| Crystal | Case | Functional | Remark | Result |
|---|---|---|---|---|
| H_S in free-standing monolayer 1T-ZrS₂ | - | HSE06 hybrid DFT | such sites, shapes and spins missed their lab check | net spin moment (charge +1) 0.0 μB; distance from the H atom to its nearest neighbour, Zr (charge +1) 2.29 Å; Bader charge of the H atom (charge +1) -0.65 e |
| an O vacancy with added H and F near the interface of amorphous Al2O3 on amorphous InGaZnO4 | 0.7 Å into the amorphous InGaZnO4 from interface 2 | HSE06 hybrid DFT | one site in one model | net spin moment (charge state +2) 0.00 μB |
| a Si dangling bond (backed by two Si and one O) near the interface of Al2O3 on Si(001) | 0.6 Å into the Si from interface 2, the lower (001) face of Si against Al2O3 | HSE06 hybrid DFT | one site in one model | net spin moment (charge state +1) 0.00 μB; length of the Si atom's shortest bond, to O (charge state +1) 1.608 Å; intrinsic atomic orbital (IAO) charge of the Si atom (charge state +1) 0.81 e |
| silver atom replacing selenium in a free-standing 2H-MoSe₂ monolayer | - | HSE06 hybrid DFT | such sites, shapes and spins missed their lab check | net spin moment (charge -1) 2 μB; distance from the Ag atom to its nearest neighbour, Mo (charge -1) 2.84 Å; Bader charge of the Ag atom (charge -1) 0.06 e |
| interstitial H near the interface of SiO2 on Si(110) | 5.2 Å into the amorphous SiO2 from interface 2, bonded to 1 O at charge +1, bonded to 1 Si at charge -1 | HSE06 hybrid DFT | one site in one model | net spin moment (charge state 0) 1 μB; intrinsic atomic orbital (IAO) charge of the H atom (charge state 0) 0.03 e; largest Hirshfeld spin of one atom, on H (charge state 0) 0.76 μB |
| O vacancy near the interface of HfO₂/SiO₂ on Si(001) | 0.1 Å into the amorphous HfO2 from interface 2, the first interface of SiO2 with HfO2, at a site bonded to 2 Hf + 1 Si | HSE06 hybrid DFT | one site in one model | net spin moment (charge state -1) 1 μB; shortest distance across the vacancy, Si-Hf (charge state -1) 2.75 Å; largest Hirshfeld spin of one atom, on Hf (charge state -1) 0.26 μB |
| one Br atom on free-standing monolayer h-BN with a single N vacancy | the relaxed defect's two sides differ, and one is called the upper, at the transition state for passing through | RPBE-D3(0) on r2SCAN+rVV10 geometries | - | net spin moment 0.00 μB; size of the largest atomic moment that opposes the main one (in its PAW sphere) 0.34 μB; size of the largest atomic moment (in its PAW sphere) 0.34 μB |
| C dangling bond with three Si neighbors and an added F atom near the polar 4H-SiC/SiO₂ interface in model 3 | 0.9 Å into the 4H-SiC from interface 2, the C face, (000-1), of 4H-SiC against SiO2 | HSE06 hybrid DFT | one site in one model | net spin moment (charge state 0) 0.00 μB; length of the F atom's shortest bond, to C (charge state 0) 1.427 Å; intrinsic atomic orbital (IAO) charge of the F atom (charge state 0) -0.32 e |
| Sb adatom defect in free-standing monolayer GaS | - | HSE06 hybrid DFT | such sites, shapes and spins missed their lab check | net spin moment (charge -1) 2 μB; distance from the Sb atom to its nearest neighbour, Ga (charge -1) 2.63 Å; height of the Sb atom above the sheet's outer atomic plane (charge -1) 3.35 Å; Bader charge of the Sb atom (charge -1) -0.07 e |
| an O vacancy with added H near the interface of amorphous Al2O3 on amorphous InGa3Zn2O8 | 2.0 Å into the amorphous Al2O3 from interface 1 | HSE06 hybrid DFT | one site in one model | net spin moment (charge state +1) 0.00 μB; length of the H atom's shortest bond, to Al (charge state +1) 1.669 Å; intrinsic atomic orbital (IAO) charge of the H atom (charge state +1) -0.25 e |
| germanium atom replacing tellurium in a free-standing 2H-MoTe₂ monolayer | - | HSE06 hybrid DFT | such sites, shapes and spins missed their lab check | net spin moment (charge +1) 1 μB; distance from the Ge atom to its nearest neighbour, Mo (charge +1) 2.49 Å; Bader charge of the Ge atom (charge +1) 0.00 e; net spin moment (charge 0) 0.0 μB; distance from the Ge atom to its nearest neighbour, Mo (charge 0) 2.49 Å; Bader charge of the Ge atom (charge 0) 0.01 e |
| O vacancy near the Al₂O₃/cation-terminated In₀.₅Ga₀.₅As(001) interface | 0.8 Å into the amorphous Al2O3 from interface 2, the lower cation-terminated (001) face of In0.5Ga0.5As against Al2O3, at a site bonded to 1 Al + 1 Ga + 1 In | HSE06 hybrid DFT | one site in one model | net spin moment (charge state -1) 1 μB; shortest distance across the vacancy, Al-In (charge state -1) 2.86 Å; largest Hirshfeld spin of one atom, on In (charge state -1) 0.26 μB |